DFT results

Formula, Symmetry, Case, Functional, Remark, Result
In (indium), -, "slab cut parallel to the (001) plane, about 12 Å thick, with Ti for the outermost In", PBE, doubtful, electronic density of states near the Fermi level (within about 0.2 eV) 1.196 states/eV per atom; maximum site-projected spin moment 0.817 Bohr magnetons
B2 iron rhodium(1 1 0) slab, -, 8.5 Å film, optB88-vdW, -, electronic density of states near the Fermi level (within about 0.2 eV) 0.850 states/eV per atom; electron spin polarization in an energy window around E_F -63.26 %; maximum site-projected spin moment 3.219 Bohr magnetons
Pd (palladium), -, "slab cut parallel to the (10-10) plane, about 9 Å thick, with Rh for the outermost Pd", LDA, doubtful, electronic density of states near the Fermi level (within about 0.2 eV) 1.997 states/eV per atom
Pt2Mo-type VNi2, Immm, -, r2SCAN, -, electronic density of states near the Fermi level (within about 0.2 eV) 0.859 states/eV per atom; mean Fermi velocity ⟨v_F⟩ 3.485 10⁵ m/s